Computed values

According to RPBE, transgranular (lattice) diffusion of Br in fcc Rh (remark: the same calculation in r2SCAN missed its lab check) has an excess energy of Br on a substitutional site over the most favorable Br configuration there of 0.00 eV and a relative energy of the substitutional Br–vacancy pair on Rh sites, referenced to the most stable Br state there of 0.72 eV.